Calculated properties

Calculations on Y2Ni4CuAs3 (space group P-4m2, tetragonal) with MS1 yield a density of states within about 0.4 eV of the Fermi level of 0.532 states/eV per atom.

Calculations on a tin monoarsenide(10-10) slab (space group P63/mmc, hexagonal) (10.3 Å thick film) with DFT-r2SCAN yield a mean distance to the nearest neighbour of 2.829 Å, a distance between the film's outermost nuclei of 9.212 Å and a shortest distance between two atoms of 2.780 Å.